Computed values

DFT (r2SCAN) gives Na₃Mg₂NpS₆ (C2/m) an E(VB) − E(VB−1) in the spin channel of the valence-band maximum of 0.16 eV. DFT (r2SCAN) predicts that RbKPt2O4 (Amm2) has an E(VB) − E(VB−1) in the spin channel of the valence-band maximum of 0.05 eV. DFT (r2SCAN) gives Gd₆MnSi₂S₁₄ (P3) an E(VB) − E(VB−1) in the spin channel of the valence-band maximum of 0.00 eV. r²SCAN+U predicts that Sr₂CoWO₆ (strontium cobalt tungstate) (P1̄) has an E(VB) − E(VB−1) in the spin channel of the valence-band maximum of 0.01 eV. DFT (r2SCAN) predicts that Na₂MnN₂ (Ibam) has an E(VB) − E(VB−1) in the spin channel of the valence-band maximum of 0.00 eV. r²SCAN+U predicts that CoSc₂SnO₆ (R3) has an E(VB) − E(VB−1) in the spin channel of the valence-band maximum of 0.00 eV. r²SCAN+U gives NiMoO₄·H₂O (C2/c) an E(VB) − E(VB−1) in the spin channel of the valence-band maximum of 0.27 eV. r²SCAN+rVV10 gives SrGdAuTe₃ (Cmcm) an E(VB) − E(VB−1) in the spin channel of the valence-band maximum of 0.05 eV. r²SCAN+U predicts that SrMg₁₄NiO₁₆ (P4/mmm) has an E(VB) − E(VB−1) in the spin channel of the valence-band maximum of 0.69 eV. r²SCAN+U predicts that CaNiP4O12 (C2/c) has an E(VB) − E(VB−1) in the spin channel of the valence-band maximum of 0.00 eV. r²SCAN+rVV10 gives Ce₂TeS₂ (P3̄m1) an E(VB) − E(VB−1) in the spin channel of the valence-band maximum of 0.28 eV. r²SCAN+U predicts that Ca₆Ni₅O₁₅ (P2₁) has an E(VB) − E(VB−1) in the spin channel of the valence-band maximum of 0.01 eV.